compound & space group & case & theory & remark & isotropic ¹³C hyperfine coupling constant [MHz] & dipolar ¹³C hyperfine coupling constant T (A∥ = a$_{iso}$ + 2T) [MHz] & integrated spin magnetization in the atom's Voronoi volume [electrons] \\
\hline
4H-SiC & P63mc & C on Si's site next to Mg on Si's site, 4H polytype, charge 0, spin 1, on the hexagonal site of Si and the quasi-cubic site of Si, about C1 symmetry, nucleus: C with 3 Si at 1.82 to 1.83 Å and 1 Mg at 2.09 Å, 3.12 Å from the atom with the most spin & PBEsol on HSE06 geometries & the ground state is unsure & 5.83 & 8.04 & 0.170 \\